Simulation summary

TaPd9InGa (space group I4/mmm) | MACE-MPA-0 (machine-learned potential) | bulk modulus K: 166 GPa
Li2BaCaP2 (space group P-3m1, #164) | PET-MAD-S 1.6+D3(BJ) (machine-learned potential) | bulk modulus K: 48 GPa
ZrTiGe2O8 (space group I-4, #82) | DFT-r2SCAN | bulk modulus K: 222 GPa
Rh4Pd3PtO8 (space group R-3m, #166) | MACE-MPA-0 (machine-learned potential) | bulk modulus K: 129 GPa